Computed values

Formula	Symmetry	Method	Average interband ε₂ between 800 and 2500 nm
orthorhombic Cu5RuSc6	Cmmm, no. 65	r2SCAN	21
orthorhombic Ru4CaSi2	Cmmm, no. 65	r2SCAN	31
ScNi2In2	P-3m1	r2SCAN	16
orthorhombic GaIrCa	Pnma, no. 62	r2SCAN	29
orthorhombic AuPd5Ca6	Immm, no. 71	r2SCAN	39
LaRuSn2	Cmcm	r2SCAN	23
rhombohedral AuRh3La2	R-3m, no. 166	r2SCAN	41
monoclinic AlPtScSi	C2/m, no. 12	r2SCAN	24
rhombohedral Al5Mo	R-3c, no. 167	r2SCAN	19
monoclinic La6GeS5	C2/m, no. 12	r²SCAN+rVV10	3.2
YPd15Bi4	P4/mmm	r2SCAN	37
tetragonal Cu2MgY2	P4/mbm, no. 127	r2SCAN	37
WPt2Ag	P4/mmm	r2SCAN	49
Y2C2F	C2/c	r2SCAN	13
Y3Pd2In4	P-6	r2SCAN	28
tetragonal Ag2PtMg	P4/mmm, no. 123	r2SCAN	44